First-principles data

bare W(110), trichloro(cyclopentadienyl)hafnium adsorbed on a full inhibitor layer of aniline (bound by aniline → C6H6N* + ½ H2; 2.0 per nm²), less one molecule per cell,, 1.48 nm² cell, gas at 10 Pa / transition-state theory on r2SCAN+rVV10 (remark: not checked against measurements; with estimated vibrations) / lg θ_eq for molecular adsorption at 250 °C, with no reactions considered: 0.0
a-SiO2 with an OH site density of 4.1 sites/nm², (cyclopentadienyl)tris(dimethylamido)hafnium adsorbed on a full inhibitor layer of bis(dimethylamino)dimethylsilane (bound by SiMe2(NMe2)2 + H* → SiC4H12N* + C2H7N; 2.1 per nm²), lateral cell area 1.45 nm², under 10 Pa of gas / transition-state theory on optB88-vdW//r2SCAN+rVV10 (remark: not checked against measurements; one patch of a glass that a learned potential made; the slab has a lower form; with estimated vibrations) / lg θ_eq for molecular adsorption at 250 °C, with no reactions considered: -5.3
amorphous Si3N4 with 4.3 NH2 and 4.3 NH per nm², bis(tert-butylimido)bis(dimethylamido)molybdenum adsorbed on a full inhibitor layer of acetic acid (bound by AcOH + NH2* → C2H3O2* + NH3; 4.3 per nm²), less one molecule per cell,, 1.16 nm² cell, gas at 10 Pa / transition-state theory on rev-vdW-DF2//r2SCAN+rVV10 (remark: not checked against measurements; one patch of a glass that a learned potential made; the slab has a lower form; with estimated vibrations) / lg θ_eq for molecular adsorption at 250 °C, with no reactions considered: -8.6
bare Cu(111), RuO4 adsorbed on a full inhibitor layer of ethanol (bound by EtOH → C2H5O* + ½ H2; 4.7 per nm²), less one molecule per cell,, 1.48 nm² cell, gas at 10 Pa / transition-state theory on rev-vdW-DF2//r2SCAN+rVV10 (remark: not checked against measurements; the inhibitors move aside, over an unknown barrier; with estimated vibrations) / lg θ_eq for molecular adsorption at 250 °C, with no reactions considered: 0.0